First-principles data

formula, space group, theory, result
Ti4MoCo5, P4/mmm, r²SCAN, incompressibility 172 GPa
orthorhombic IrPtTaV, Pmmm, r²SCAN, logarithmic volume derivative of the magnetic moment 3.54; bulk modulus (K) 257 GPa